First-principles data

* MoWNb, (010)-oriented film, ~9 Å thick, indexed on the ordered crystal's axes, outermost Mo replaced by Ta: revPBE D(E) averaged from about 0.2 eV below to about 0.2 eV above EF 0.833 states/eV per atom
* Ga5AlN4P2 (space group P3m1), neutral Ga vacancy (site 2 of 5), 36-atom cell: PBE average outward relaxation of the first-neighbor shell around the defect 0.368 Å, maximum host-atom displacement Δr_max 0.374 Å
* (010) TaAlO4 surface (space group Pbcn, no. 60), film thickness 16.9 Å: PBE0@PBE computed Eg^dir 5.970 eV
* NiB (space group Cmcm), (001) surface, 5.9 Å film: PBEsol average nearest-neighbour interatomic distance 1.921 Å, z_max − z_min of the slab's atomic positions 4.358 Å, separation of the closest pair of atoms 1.787 Å
* PbHgBa (space group C2/m, no. 12): PBE (remark: doubtful) D(E) averaged from about 0.2 eV below to about 0.2 eV above EF 0.240 states/eV per atom
* MoMgO4 (space group Cmcm, no. 63): PBEsol heat of formation -2.37 eV per atom; vs experiment: MoMgO4 (C2/m): formation enthalpy = -341.2 kcal/mol (298 K, EMF)
* Sn3S5Se (space group Cm, no. 8): LDA direction-averaged hole mass mh (harmonic mean) 0.746 m0
* Cr2SbTe (space group P-6m2): MACE-MPA-0 (machine-learned potential) V/N 22.4 Å³ per atom
* PtAu, (110) film, about 12 Å thick ({100} on the underlying cubic axes), with Hg for the outermost Au: PW91 computed energy gap 0.00 eV
* LuSF (space group R-3m, no. 166), zirconium substituting for lutetium (next to 6 S), 12.5% Zr substitution: PBEsol (remark: doubtful) total spin magnetic moment of the cell 0.122 μB, largest local spin magnetic moment μ_spin 0.044 μB
* ordered GeS0.5Te0.5 (space group Pmn21, no. 31): rev-vdW-DF2 V/N 24.7 Å³ per atom
* Ni, (111)-oriented film, about 10 Å thick, with silver in place of the outermost nickel: LDA D(E) averaged from about 0.2 eV below to about 0.2 eV above EF 1.260 states/eV per atom, spin polarization near the Fermi level -69.02 %, largest local spin magnetic moment μ_spin 0.662 μB